First-principles data

Q: What does rev-vdW-DF2 give for adsorbed Si2Cl6 on CoSi(100) (mixed Co/Si termination, Cl precoverage 6.8 nm⁻²) (slab cell with a surface area of 1.17 nm²)?
A: The Cl-Si bond length of the adsorbed species is 2.05 Å and the d_Si–Si of the adsorbed species is 2.35 Å.